First-principles data

Compound & System & Method & Remark & ²⁷Al isotropic hyperfine coupling constant [MHz] & b(²⁷Al) = (A∥ − A_iso)/2 [MHz] \\
\hline
α-Al2O3 & complex of a Zr-for-Al substitution and a La-for-Al substitution, charge 0, spin 1/2, about C3 symmetry, nucleus: Al with 6 O at 1.83 to 2.00 Å, 2.89 Å from the atom with the most spin, mean of 3 alike & HSE06 & the isotropic part lacks core polarization & 4.37 & 0.48 \\